Simulation summary

chalcopyrite AlCuTe2, copper-site iron (Fe_Cu), 1/8 substitution | MACE-MPA-0 (machine-learned potential) | substitution energy: 1.25 eV
PdCoSi (P4/nmm), (100) face, film 3.5 angstroms in thickness | r2SCAN | density of states within about 0.2 eV of the Fermi level: 0.571 states/eV per atom | spin polarisation near the Fermi level: -24.41 % | largest spin moment on one atom: 1.598 μB
Al2BaTe4 (P4/nbm), (100) face, film 4.2 angstroms in thickness | BLYP+D3 | ionization energy: 4.74 eV
Ba2AuGa3Ge4 (P-4m2), neutral Ga vacancy (4-fold site), 30-atom cell | r2SCAN | mean outward shift of the defect site's first shell of neighbours: 0.121 Å | largest shift of a host atom: 0.174 Å
FeLaBa2O6 (Fm-3m), neutral barium vacancy defect (Vac_Ba), cell size N_atoms = 30 | DD-RSH-CAM (remark: not the ground state) | theoretical gap between filled and empty levels: 1.021 eV | net spin moment of the cell: 11 μB | largest spin moment on one atom: 3.587 μB
TiS3 (P21/m) | LDA | theoretical gap between filled and empty levels: 0.124 eV
GaPdZr2 (P4/mmm), (110) face, film 10.7 angstroms in thickness | r2SCAN | density of states within about 0.2 eV of the Fermi level: 0.748 states/eV per atom
HfSc2P2 (P4/mbm), phosphorus-site selenium (Se_P), 1/16 substitution | SevenNet-0 (machine-learned potential) | substitution energy: -0.04 eV